Relaxed structures from a DFT study of the reaction Si2H6 → SiH3* + SiH3* (dissociative adsorption) on bare Al(111)

They can include metastable forms and reference structures, such as a clean host or a free molecule. Learned potentials proposed many of the starting structures, and made any amorphous part.

A slab (Al64H6Si2), relaxed in r2SCAN+rVV10 with the first 32 atoms held:
72
Lattice="11.281 0 0 -5.6405 9.7696 0 0 0 27.5" pbc="T T F"
Al 0 1.628 6
Al 2.82 1.628 6
Al 5.641 1.628 6
Al 8.461 1.628 6
Al -1.41 4.071 6
Al 1.41 4.071 6
Al 4.23 4.071 6
Al 7.051 4.071 6
Al -2.82 6.513 6
Al 0 6.513 6
Al 2.82 6.513 6
Al 5.641 6.513 6
Al -4.23 8.956 6
Al -1.41 8.956 6
Al 1.41 8.956 6
Al 4.23 8.956 6
Al 1.41 0.814 8.303
Al 4.23 0.814 8.303
Al 7.051 0.814 8.303
Al 9.871 0.814 8.303
Al 0 3.257 8.303
Al 2.82 3.257 8.303
Al 5.64 3.257 8.303
Al 8.461 3.257 8.303
Al -1.41 5.699 8.303
Al 1.41 5.699 8.303
Al 4.23 5.699 8.303
Al 7.051 5.699 8.303
Al -2.82 8.141 8.303
Al 0 8.141 8.303
Al 2.82 8.141 8.303
Al 5.641 8.141 8.303
Al 1.41 2.446 10.573
Al 4.234 2.445 10.58
Al 7.049 2.444 10.589
Al 9.867 2.445 10.576
Al -0.001 4.889 10.589
Al 2.822 4.888 10.587
Al 5.641 4.886 10.59
Al 8.459 4.886 10.59
Al -1.409 7.326 10.589
Al 1.41 7.328 10.589
Al 4.23 7.325 10.589
Al 7.05 7.324 10.589
Al -2.819 9.766 10.58
Al 0.001 9.768 10.587
Al 2.818 9.767 10.586
Al 5.64 9.765 10.576
Al 0 1.628 12.872
Al 2.819 1.628 12.875
Al 5.639 1.627 12.902
Al 8.459 1.627 12.895
Al -1.41 4.071 12.9
Al 1.411 4.072 12.899
Al 4.23 4.072 12.9
Al 7.05 4.069 12.91
Al -2.819 6.511 12.909
Al 0 6.513 12.909
Al 2.82 6.513 12.908
Al 5.641 6.512 12.91
Al -4.23 8.953 12.897
Al -1.411 8.953 12.9
Al 1.409 8.955 12.908
Al 4.23 8.954 12.9
H -0.238 1.621 15.534
H 3.164 0.342 16.139
H 3.215 2.757 16.15
Si 2.678 1.557 16.845
Si 0.342 1.605 16.909
H -0.178 0.404 17.612
H -0.13 2.823 17.618
H 3.203 1.539 18.237

A slab (Al64H6Si2), relaxed in r2SCAN+rVV10 with the first 32 atoms held:
72
Lattice="11.281 0 0 -5.6405 9.7696 0 0 0 27.5" pbc="T T F"
Al 0 1.628 6
Al 2.82 1.628 6
Al 5.641 1.628 6
Al 8.461 1.628 6
Al -1.41 4.071 6
Al 1.41 4.071 6
Al 4.23 4.071 6
Al 7.051 4.071 6
Al -2.82 6.513 6
Al 0 6.513 6
Al 2.82 6.513 6
Al 5.641 6.513 6
Al -4.23 8.956 6
Al -1.41 8.956 6
Al 1.41 8.956 6
Al 4.23 8.956 6
Al 1.41 0.814 8.303
Al 4.23 0.814 8.303
Al 7.051 0.814 8.303
Al 9.871 0.814 8.303
Al 0 3.257 8.303
Al 2.82 3.257 8.303
Al 5.64 3.257 8.303
Al 8.461 3.257 8.303
Al -1.41 5.699 8.303
Al 1.41 5.699 8.303
Al 4.23 5.699 8.303
Al 7.051 5.699 8.303
Al -2.82 8.141 8.303
Al 0 8.141 8.303
Al 2.82 8.141 8.303
Al 5.641 8.141 8.303
Al 8.459 0.001 10.588
Al 11.278 0 10.584
Al 1.408 2.441 10.576
Al 4.235 2.441 10.581
Al 7.051 2.442 10.589
Al 9.866 2.442 10.588
Al -2.821 4.885 10.59
Al -0.004 4.885 10.582
Al 2.822 4.886 10.579
Al 5.644 4.885 10.588
Al -4.229 7.326 10.589
Al -1.411 7.327 10.59
Al 1.409 7.329 10.586
Al 4.232 7.329 10.587
Al -2.819 9.766 10.579
Al 0.001 9.769 10.587
Al -0.002 1.629 12.898
Al 2.823 1.629 12.878
Al 5.643 1.628 12.902
Al 8.459 1.631 12.911
Al -1.413 4.07 12.908
Al 1.409 4.066 12.88
Al 4.232 4.07 12.898
Al 7.051 4.073 12.908
Al -2.822 6.516 12.908
Al -0.001 6.515 12.905
Al 2.818 6.515 12.896
Al 5.639 6.514 12.906
Al -4.231 8.956 12.902
Al -1.408 8.958 12.905
Al 1.411 8.957 12.907
Al 4.23 8.957 12.904
H 1.559 1.173 16.02
H 2.871 5.082 16.019
H 3.878 1.814 16.185
H 0.556 4.441 16.215
Si 2.532 1.993 16.793
Si 1.911 4.259 16.8
H 2.573 1.473 18.184
H 1.89 4.771 18.196

A slab (Al64H6Si2), relaxed in r2SCAN+rVV10 with the first 32 atoms held:
72
Lattice="11.281 0 0 -5.6405 9.7696 0 0 0 27.5" pbc="T T F"
Al 0 1.628 6
Al 2.82 1.628 6
Al 5.641 1.628 6
Al 8.461 1.628 6
Al -1.41 4.071 6
Al 1.41 4.071 6
Al 4.23 4.071 6
Al 7.051 4.071 6
Al -2.82 6.513 6
Al 0 6.513 6
Al 2.82 6.513 6
Al 5.641 6.513 6
Al -4.23 8.956 6
Al -1.41 8.956 6
Al 1.41 8.956 6
Al 4.23 8.956 6
Al 1.41 0.814 8.303
Al 4.23 0.814 8.303
Al 7.051 0.814 8.303
Al 9.871 0.814 8.303
Al 0 3.257 8.303
Al 2.82 3.257 8.303
Al 5.64 3.257 8.303
Al 8.461 3.257 8.303
Al -1.41 5.699 8.303
Al 1.41 5.699 8.303
Al 4.23 5.699 8.303
Al 7.051 5.699 8.303
Al -2.82 8.141 8.303
Al 0 8.141 8.303
Al 2.82 8.141 8.303
Al 5.641 8.141 8.303
Al 8.461 -0.001 10.588
Al 1.407 2.444 10.578
Al 4.234 2.444 10.577
Al 7.052 2.443 10.589
Al 9.869 2.443 10.588
Al -2.82 4.885 10.59
Al -0.001 4.886 10.588
Al 2.82 4.887 10.586
Al 5.642 4.886 10.588
Al -1.41 7.325 10.588
Al 1.411 7.327 10.588
Al 4.23 7.327 10.589
Al 7.05 7.325 10.588
Al -2.82 9.766 10.576
Al 0.002 9.768 10.587
Al 5.638 9.768 10.586
Al 0.001 1.627 12.9
Al 2.82 1.628 12.868
Al 5.641 1.627 12.899
Al 8.462 1.627 12.906
Al -1.409 4.07 12.907
Al 1.411 4.07 12.9
Al 4.231 4.072 12.895
Al 7.052 4.07 12.908
Al -2.82 6.512 12.907
Al 0.001 6.512 12.905
Al 2.821 6.512 12.907
Al 5.641 6.513 12.905
Al -4.231 8.954 12.894
Al -1.41 8.954 12.898
Al 1.411 8.955 12.906
Al 4.231 8.955 12.907
H 2.568 0.434 16.065
H 3.762 2.529 16.115
H 1.368 2.497 16.421
Si 2.632 1.77 16.715
Si 2.949 1.532 19.019
H 4.217 0.805 19.281
H 1.828 0.766 19.62
H 3.021 2.863 19.674

A slab (Al64H6Si2), relaxed in r2SCAN+rVV10 with the first 32 atoms held:
72
Lattice="11.281 0 0 -5.6405 9.7696 0 0 0 27.5" pbc="T T F"
Al 0 1.628 6
Al 2.82 1.628 6
Al 5.64 1.628 6
Al 8.461 1.628 6
Al -1.41 4.071 6
Al 1.41 4.071 6
Al 4.23 4.071 6
Al 7.051 4.071 6
Al -2.82 6.513 6
Al 0 6.513 6
Al 2.82 6.513 6
Al 5.64 6.513 6
Al -4.23 8.956 6
Al -1.41 8.956 6
Al 1.41 8.956 6
Al 4.23 8.956 6
Al 1.41 0.814 8.303
Al 4.23 0.814 8.303
Al 7.051 0.814 8.303
Al 9.871 0.814 8.303
Al 0 3.257 8.303
Al 2.82 3.257 8.303
Al 5.64 3.257 8.303
Al 8.461 3.257 8.303
Al -1.41 5.699 8.303
Al 1.41 5.699 8.303
Al 4.23 5.699 8.303
Al 7.051 5.699 8.303
Al -2.82 8.141 8.303
Al 0 8.141 8.303
Al 2.82 8.141 8.303
Al 5.64 8.141 8.303
Al -0.001 0.001 10.59
Al 8.46 0.002 10.591
Al 1.408 2.441 10.582
Al 4.233 2.44 10.58
Al 7.053 2.443 10.59
Al 9.868 2.444 10.592
Al -2.82 4.885 10.593
Al -0.004 4.885 10.589
Al 2.82 4.886 10.579
Al 5.645 4.885 10.585
Al -4.228 7.327 10.591
Al -1.411 7.326 10.592
Al 1.407 7.33 10.588
Al 4.232 7.331 10.585
Al -2.82 9.767 10.583
Al 0.001 9.768 10.588
Al -0.002 1.629 12.902
Al 2.821 1.627 12.884
Al 5.642 1.627 12.895
Al 8.459 1.63 12.913
Al -1.412 4.071 12.913
Al 1.409 4.07 12.89
Al 4.231 4.068 12.886
Al 7.05 4.073 12.908
Al -2.822 6.516 12.907
Al -0.001 6.515 12.908
Al 2.819 6.517 12.887
Al 5.638 6.513 12.898
Al -4.232 8.954 12.905
Al -1.408 8.957 12.901
Al 1.41 8.957 12.91
Al 4.23 8.957 12.904
H 2.609 1.519 15.773
H 3.662 5.305 15.922
H 1.385 4.712 16.463
H 4.824 2.065 16.558
Si 3.373 2.248 16.823
Si 2.807 4.523 16.854
H 3.046 1.637 18.139
H 3 5.061 18.226

A slab (Al64H6Si2), relaxed in r2SCAN+rVV10 with the first 32 atoms held:
72
Lattice="11.281 0 0 -5.6405 9.7696 0 0 0 27.5" pbc="T T F"
Al 0 1.628 6
Al 2.82 1.628 6
Al 5.641 1.628 6
Al 8.461 1.628 6
Al -1.41 4.071 6
Al 1.41 4.071 6
Al 4.23 4.071 6
Al 7.051 4.071 6
Al -2.82 6.513 6
Al 0 6.513 6
Al 2.82 6.513 6
Al 5.641 6.513 6
Al -4.23 8.956 6
Al -1.41 8.956 6
Al 1.41 8.956 6
Al 4.23 8.956 6
Al 1.41 0.814 8.303
Al 4.23 0.814 8.303
Al 7.051 0.814 8.303
Al 9.871 0.814 8.303
Al 0 3.257 8.303
Al 2.82 3.257 8.303
Al 5.64 3.257 8.303
Al 8.461 3.257 8.303
Al -1.41 5.699 8.303
Al 1.41 5.699 8.303
Al 4.23 5.699 8.303
Al 7.051 5.699 8.303
Al -2.82 8.141 8.303
Al 0 8.141 8.303
Al 2.82 8.141 8.303
Al 5.641 8.141 8.303
Al 2.815 0.018 10.611
Al 5.635 0.001 10.57
Al 8.463 0 10.575
Al -1.408 2.447 10.567
Al 1.425 2.442 10.619
Al 4.2 2.431 10.608
Al 7.044 2.443 10.576
Al -2.821 4.886 10.575
Al 0.02 4.885 10.633
Al 2.803 4.872 10.587
Al 5.643 4.885 10.578
Al -4.227 7.326 10.578
Al -1.405 7.317 10.575
Al 1.401 7.321 10.56
Al 4.236 7.33 10.569
Al -5.636 9.768 10.575
Al 2.848 6.54 12.83
Al -0.022 1.622 12.869
Al 5.654 1.618 12.872
Al 8.453 1.622 12.88
Al -1.449 4.062 12.855
Al 4.234 4.084 12.868
Al 7.041 4.07 12.892
Al -2.826 6.507 12.888
Al -0.006 6.528 12.948
Al 5.652 6.516 12.883
Al -4.238 8.943 12.874
Al -1.395 8.938 12.871
Al 1.418 8.952 12.874
Al 4.234 8.963 12.883
Al 1.4 4.074 13.03
Al 2.818 1.619 13.108
H 0.137 6.37 15.059
Si 0.869 5.036 15.284
Si 2.929 1.572 15.598
H 3.005 0.183 16.142
H 4.12 2.304 16.124
H 2.042 5.453 16.107
H 1.733 2.208 16.231
H -0.088 4.298 16.158

A slab (Al64H6Si2), relaxed in r2SCAN+rVV10 with the first 32 atoms held:
72
Lattice="11.281 0 0 -5.6405 9.7696 0 0 0 27.5" pbc="T T F"
Al 0 1.628 6
Al 2.82 1.628 6
Al 5.641 1.628 6
Al 8.461 1.628 6
Al -1.41 4.071 6
Al 1.41 4.071 6
Al 4.23 4.071 6
Al 7.051 4.071 6
Al -2.82 6.513 6
Al 0 6.513 6
Al 2.82 6.513 6
Al 5.641 6.513 6
Al -4.23 8.956 6
Al -1.41 8.956 6
Al 1.41 8.956 6
Al 4.23 8.956 6
Al 1.41 0.814 8.303
Al 4.23 0.814 8.303
Al 7.051 0.814 8.303
Al 9.871 0.814 8.303
Al 0 3.257 8.303
Al 2.82 3.257 8.303
Al 5.64 3.257 8.303
Al 8.461 3.257 8.303
Al -1.41 5.699 8.303
Al 1.41 5.699 8.303
Al 4.23 5.699 8.303
Al 7.051 5.699 8.303
Al -2.82 8.141 8.303
Al 0 8.141 8.303
Al 2.82 8.141 8.303
Al 5.641 8.141 8.303
Al 1.412 2.446 10.568
Al 4.235 2.444 10.579
Al 7.051 2.444 10.589
Al 9.867 2.444 10.573
Al 0 4.888 10.588
Al 2.822 4.887 10.586
Al 5.643 4.886 10.59
Al 8.458 4.886 10.589
Al -1.41 7.326 10.589
Al 1.411 7.328 10.588
Al 4.231 7.325 10.588
Al 7.052 7.324 10.589
Al -2.817 9.765 10.579
Al 0.001 9.768 10.586
Al 2.818 9.768 10.586
Al 5.64 9.765 10.573
Al 0 1.628 12.859
Al 2.821 1.629 12.874
Al 5.64 1.629 12.901
Al 8.455 1.632 12.902
Al -1.411 4.076 12.906
Al 1.411 4.072 12.901
Al 4.231 4.071 12.906
Al 7.05 4.077 12.907
Al -2.821 6.519 12.908
Al -0.001 6.518 12.91
Al 2.82 6.515 12.906
Al 5.639 6.513 12.905
Al -4.229 8.956 12.901
Al -1.406 8.958 12.902
Al 1.412 8.956 12.908
Al 4.23 8.955 12.899
H -0.238 1.602 15.467
H 3.14 0.363 16.139
H 3.187 2.779 16.189
Si 0.301 1.607 16.859
Si 2.638 1.567 16.853
H -0.199 2.829 17.54
H -0.236 0.409 17.556
H 3.128 1.532 18.257

A slab (Al64H6Si2), relaxed in r2SCAN+rVV10 with the first 32 atoms held:
72
Lattice="11.281 0 0 -5.6405 9.7696 0 0 0 27.5" pbc="T T F"
Al 0 1.628 6
Al 2.82 1.628 6
Al 5.641 1.628 6
Al 8.461 1.628 6
Al -1.41 4.071 6
Al 1.41 4.071 6
Al 4.23 4.071 6
Al 7.051 4.071 6
Al -2.82 6.513 6
Al 0 6.513 6
Al 2.82 6.513 6
Al 5.641 6.513 6
Al -4.23 8.956 6
Al -1.41 8.956 6
Al 1.41 8.956 6
Al 4.23 8.956 6
Al 1.41 0.814 8.303
Al 4.23 0.814 8.303
Al 7.051 0.814 8.303
Al 9.871 0.814 8.303
Al 0 3.257 8.303
Al 2.82 3.257 8.303
Al 5.64 3.257 8.303
Al 8.461 3.257 8.303
Al -1.41 5.699 8.303
Al 1.41 5.699 8.303
Al 4.23 5.699 8.303
Al 7.051 5.699 8.303
Al -2.82 8.141 8.303
Al 0 8.141 8.303
Al 2.82 8.141 8.303
Al 5.641 8.141 8.303
Al 1.407 2.444 10.579
Al 4.233 2.444 10.578
Al 7.052 2.443 10.588
Al 9.869 2.443 10.588
Al -2.82 4.884 10.589
Al -0.001 4.885 10.588
Al 2.82 4.887 10.587
Al 5.642 4.885 10.588
Al -1.409 7.325 10.588
Al 1.411 7.327 10.588
Al 4.23 7.327 10.589
Al 7.05 7.324 10.586
Al -2.82 9.766 10.576
Al 0.002 9.768 10.586
Al 2.82 9.768 10.588
Al 5.638 9.769 10.585
Al -0.002 1.628 12.899
Al 2.819 1.627 12.87
Al 5.642 1.628 12.898
Al 8.461 1.628 12.906
Al -1.41 4.071 12.906
Al 1.41 4.07 12.904
Al 4.231 4.071 12.897
Al 7.052 4.07 12.908
Al -2.82 6.513 12.906
Al 0.001 6.513 12.905
Al 2.821 6.512 12.907
Al 5.641 6.512 12.905
Al -4.232 8.952 12.892
Al -1.408 8.955 12.897
Al 1.412 8.955 12.905
Al 4.232 8.955 12.909
H 2.547 0.353 16.12
H 3.832 2.398 16.101
H 1.433 2.483 16.326
Si 2.652 1.72 16.703
Si 2.881 1.592 19.028
H 4.089 0.799 19.371
H 1.692 0.933 19.626
H 3.018 2.95 19.615

A slab (Al64H6Si2), relaxed in r2SCAN+rVV10 with the first 32 atoms held:
72
Lattice="11.281 0 0 -5.6405 9.7696 0 0 0 27.5" pbc="T T F"
Al 0 1.628 6
Al 2.82 1.628 6
Al 5.641 1.628 6
Al 8.461 1.628 6
Al -1.41 4.071 6
Al 1.41 4.071 6
Al 4.23 4.071 6
Al 7.051 4.071 6
Al -2.82 6.513 6
Al 0 6.513 6
Al 2.82 6.513 6
Al 5.641 6.513 6
Al -4.23 8.956 6
Al -1.41 8.956 6
Al 1.41 8.956 6
Al 4.23 8.956 6
Al 1.41 0.814 8.303
Al 4.23 0.814 8.303
Al 7.051 0.814 8.303
Al 9.871 0.814 8.303
Al 0 3.257 8.303
Al 2.82 3.257 8.303
Al 5.64 3.257 8.303
Al 8.461 3.257 8.303
Al -1.41 5.699 8.303
Al 1.41 5.699 8.303
Al 4.23 5.699 8.303
Al 7.051 5.699 8.303
Al -2.82 8.141 8.303
Al 0 8.141 8.303
Al 2.82 8.141 8.303
Al 5.641 8.141 8.303
Al 0.001 0.004 10.574
Al 2.827 0.014 10.62
Al 8.465 0.003 10.57
Al -1.409 2.445 10.578
Al 1.422 2.429 10.61
Al 4.206 2.422 10.608
Al 7.053 2.444 10.578
Al -2.82 4.884 10.575
Al -0.007 4.895 10.576
Al 2.818 4.879 10.571
Al 5.638 4.877 10.577
Al -4.225 7.326 10.567
Al -1.399 7.346 10.634
Al 1.401 7.321 10.561
Al 4.232 7.328 10.575
Al -0.019 9.761 10.586
Al 1.447 8.965 12.83
Al -0.014 1.627 12.875
Al 5.653 1.624 12.868
Al 8.468 1.636 12.884
Al -1.419 4.069 12.887
Al 1.4 4.091 12.87
Al 4.228 4.085 12.872
Al 7.045 4.061 12.893
Al -2.849 6.484 12.856
Al 2.82 6.518 12.875
Al 5.63 6.508 12.881
Al -4.248 8.939 12.866
Al 4.238 8.954 12.883
Al 0.009 6.501 12.953
Al -1.413 8.949 13.031
Al 2.809 1.635 13.112
H -0.057 6.7 15.048
Si -0.853 7.997 15.282
Si 2.829 1.732 15.604
H 4.099 2.315 16.132
H -1.97 7.521 16.149
H 0.089 8.799 16.119
H 2.697 0.377 16.222
H 1.715 2.558 16.157

A slab (Al64H6Si2), relaxed in r2SCAN+rVV10 with the first 32 atoms held:
72
Lattice="11.281 0 0 -5.6405 9.7696 0 0 0 27.5" pbc="T T F"
Al 0 1.628 6
Al 2.82 1.628 6
Al 5.641 1.628 6
Al 8.461 1.628 6
Al -1.41 4.071 6
Al 1.41 4.071 6
Al 4.23 4.071 6
Al 7.051 4.071 6
Al -2.82 6.513 6
Al 0 6.513 6
Al 2.82 6.513 6
Al 5.641 6.513 6
Al -4.23 8.956 6
Al -1.41 8.956 6
Al 1.41 8.956 6
Al 4.23 8.956 6
Al 1.41 0.814 8.303
Al 4.23 0.814 8.303
Al 7.051 0.814 8.303
Al 9.871 0.814 8.303
Al 0 3.257 8.303
Al 2.82 3.257 8.303
Al 5.64 3.257 8.303
Al 8.461 3.257 8.303
Al -1.41 5.699 8.303
Al 1.41 5.699 8.303
Al 4.23 5.699 8.303
Al 7.051 5.699 8.303
Al -2.82 8.141 8.303
Al 0 8.141 8.303
Al 2.82 8.141 8.303
Al 5.641 8.141 8.303
Al 0.005 0.016 10.606
Al 5.639 -0.001 10.577
Al 8.467 0 10.571
Al -1.379 2.431 10.606
Al 1.395 2.441 10.621
Al 4.23 2.447 10.568
Al 7.058 2.443 10.576
Al 0.018 4.872 10.587
Al 2.798 4.882 10.633
Al 5.641 4.885 10.576
Al 8.458 4.885 10.579
Al -1.416 7.329 10.571
Al 1.418 7.321 10.562
Al 4.224 7.316 10.575
Al 7.047 7.325 10.577
Al -2.824 9.768 10.574
Al -0.03 6.535 12.834
Al 2.85 1.622 12.866
Al 5.655 1.625 12.882
Al 8.452 1.62 12.873
Al -1.413 4.079 12.865
Al 4.271 4.065 12.858
Al 7.062 4.076 12.893
Al -2.83 6.517 12.884
Al 2.823 6.522 12.944
Al 5.646 6.512 12.888
Al -4.223 8.945 12.871
Al 4.214 8.936 12.871
Al -1.411 8.963 12.888
Al 1.403 8.951 12.878
Al 1.418 4.067 13.039
Al 0 1.61 13.111
H 2.685 6.356 15.065
Si 1.933 5.035 15.294
Si -0.049 1.612 15.602
H -1.058 2.576 16.136
H 0.757 5.479 16.1
H 10.899 0.272 16.173
H 1.265 2.007 16.194
H 2.866 4.291 16.189

A slab (Al64H6Si2), relaxed in r2SCAN+rVV10 with the first 32 atoms held:
72
Lattice="11.281 0 0 -5.6405 9.7696 0 0 0 27.5" pbc="T T F"
Al 0 1.628 6
Al 2.82 1.628 6
Al 5.64 1.628 6
Al 8.461 1.628 6
Al -1.41 4.071 6
Al 1.41 4.071 6
Al 4.23 4.071 6
Al 7.051 4.071 6
Al -2.82 6.513 6
Al 0 6.513 6
Al 2.82 6.513 6
Al 5.64 6.513 6
Al -4.23 8.956 6
Al -1.41 8.956 6
Al 1.41 8.956 6
Al 4.23 8.956 6
Al 1.41 0.814 8.303
Al 4.23 0.814 8.303
Al 7.051 0.814 8.303
Al 9.871 0.814 8.303
Al 0 3.257 8.303
Al 2.82 3.257 8.303
Al 5.64 3.257 8.303
Al 8.461 3.257 8.303
Al -1.41 5.699 8.303
Al 1.41 5.699 8.303
Al 4.23 5.699 8.303
Al 7.051 5.699 8.303
Al -2.82 8.141 8.303
Al 0 8.141 8.303
Al 2.82 8.141 8.303
Al 5.64 8.141 8.303
Al 0 0.024 10.607
Al 2.814 0 10.57
Al 8.466 0.001 10.571
Al -1.387 2.429 10.607
Al 1.388 2.429 10.607
Al 4.23 2.447 10.578
Al 7.049 2.447 10.577
Al 0 4.906 10.595
Al 2.821 4.886 10.571
Al 5.64 4.885 10.576
Al 8.458 4.885 10.571
Al -1.39 7.315 10.601
Al 1.388 7.316 10.604
Al 4.234 7.33 10.58
Al 7.046 7.328 10.579
Al 0 9.768 10.566
Al 2.837 1.624 12.869
Al 5.64 1.634 12.884
Al 8.443 1.628 12.868
Al -1.427 4.079 12.856
Al 1.428 4.078 12.855
Al 4.238 4.074 12.889
Al 7.041 4.074 12.888
Al -2.835 6.511 12.868
Al 2.835 6.513 12.87
Al 5.64 6.507 12.89
Al -4.225 8.945 12.876
Al 4.227 8.95 12.878
Al -1.407 8.967 12.864
Al 1.411 8.971 12.864
Al 0.003 1.622 13.117
Al -0.001 6.515 13.114
Si 0.023 1.709 15.611
Si -0.001 6.527 15.608
H -1.213 2.352 16.147
H 1.182 2.493 16.13
H 0.108 0.349 16.22
H 0.091 5.147 16.166
H -1.244 7.139 16.164
H 1.151 7.301 16.159
